compound; symmetry; case; theory; remark; result
Nb2RuMo2; I4/mmm, No. 139; -; PBEsol; -; ρλ product along [001] 12.53 10⁻¹⁶ Ω m²
LaTaAs; P4/nmm, No. 129; using the LaZrAs cell parameters; r2SCAN; -; ρλ product along [001] 21.31 10⁻¹⁶ Ω m²
SrCuSn; P63/mmc, No. 194; using the SrCuGe cell parameters; r2SCAN; doubtful: two programs disagree under PBEsol; ρλ product along [001] 102.7 10⁻¹⁶ Ω m²
YMo5; P4/mmm, No. 123; using the ScMo5 cell parameters; r2SCAN; -; ρλ product along [001] 16.03 10⁻¹⁶ Ω m²
heazlewoodite-type trinickel diselenide; -; -; r2SCAN; -; ρλ product along [001] 18.27 10⁻¹⁶ Ω m²
rutile-type ruthenium dioxide; -; -; r2SCAN; -; ρλ product along [001] 14.72 10⁻¹⁶ Ω m²
Zn2Sb; P63/mmc, No. 194; using the Au2Sb cell parameters; r2SCAN; -; ρλ product along [001] 7.283 10⁻¹⁶ Ω m²
Sr2Ir2InSi; P4mm; -; r2SCAN; -; ρλ product along [001] 24.12 10⁻¹⁶ Ω m²
Ta4NiAl; I422; on the lattice of Zr4NiAl; r2SCAN; -; ρλ product along [001] 12.34 10⁻¹⁶ Ω m²
MoCu4; I4/mmm; -; r2SCAN; -; ρλ product along [001] 17.03 10⁻¹⁶ Ω m²
CuNiP; P4/nmm, No. 129; -; r2SCAN; -; ρλ product along [001] 9.137 10⁻¹⁶ Ω m²
Hf2PdAl3; R-3m, No. 166; using the Hf2NiAl3 cell parameters; PBEsol; -; ρλ product along [001] 10.94 10⁻¹⁶ Ω m²
CoInSn4; P4/mmm, No. 123; -; r2SCAN; -; ρλ product along [001] 13.76 10⁻¹⁶ Ω m²
Y3Au2Si; P4/mmm, No. 123; -; r2SCAN; -; ρλ product along [001] 24.54 10⁻¹⁶ Ω m²
PdAuIn4; P4/mmm, No. 123; -; r2SCAN; -; ρλ product along [001] 11.20 10⁻¹⁶ Ω m²
CdNi2Si2; I4/mmm, No. 139; -; r2SCAN; -; ρλ product along [001] 10.61 10⁻¹⁶ Ω m²
La3MgN; P4/mmm; -; r2SCAN; -; ρλ product along [001] 18.59 10⁻¹⁶ Ω m²
HfTiN; P4/nmm, No. 129; -; r2SCAN; -; ρλ product along [001] 54.01 10⁻¹⁶ Ω m²
Pt3Cd2Cu; P-3m1; -; r2SCAN; -; ρλ product along [001] 11.28 10⁻¹⁶ Ω m²
TiNiP; P63/mmc; -; r2SCAN; -; ρλ product along [001] 9.722 10⁻¹⁶ Ω m²
ZrTa2Hf3; P4/mmm; -; r2SCAN; -; ρλ product along [001] 16.08 10⁻¹⁶ Ω m²
BaZnSnSi2; I-4m2, No. 119; using the BaZnAlSi2 cell parameters; r2SCAN; -; ρλ product along [001] 9.848 10⁻¹⁶ Ω m²
SrRhSi3; I4mm, No. 107; -; r2SCAN; -; ρλ product along [001] 15.83 10⁻¹⁶ Ω m²
BaAu2GaGe; I-4m2, No. 119; -; r2SCAN; -; ρλ product along [001] 33.98 10⁻¹⁶ Ω m²
MgHf2Ir3; P4/mmm, No. 123; using the MgNb2Ir3 cell parameters; r2SCAN; -; ρλ product along [001] 8.504 10⁻¹⁶ Ω m²
Zr2AgSi; P4/mmm, No. 123; -; PBEsol; -; ρλ product along [001] 25.27 10⁻¹⁶ Ω m²
BaLaCu4; P6/mmm; -; PBEsol; -; "ρλ product along [001] 28.94 10⁻¹⁶ Ω m²; ν (Hill average) 0.364; isotropic aggregate VP 3.402 km s⁻¹; polycrystalline transverse sound velocity 1.575 km s⁻¹; Debye temperature ΘD from the average sound velocity 189.6 K"
titanium nickel tin; P63/mmc, No. 194; -; PBEsol; -; ρλ product along [001] 4.070 10⁻¹⁶ Ω m²
VSn; P6/mmm, No. 191; -; r2SCAN; -; ρλ product along [001] 44.97 10⁻¹⁶ Ω m²
ordered Zr2Se0.5S0.5; P-6m2, No. 187; -; PBEsol; -; "ρλ product along [001] 31.38 10⁻¹⁶ Ω m²; ν (Hill average) 0.285; isotropic aggregate VP 5.619 km s⁻¹; polycrystalline transverse sound velocity 3.081 km s⁻¹; Debye temperature ΘD from the average sound velocity 374.1 K"
MoGeSi; I4mm, No. 107; -; r2SCAN; -; ρλ product along [001] 55.95 10⁻¹⁶ Ω m²
AuAg5; P-62m, No. 189; -; PBEsol; -; ρλ product along [001] 9.556 10⁻¹⁶ Ω m²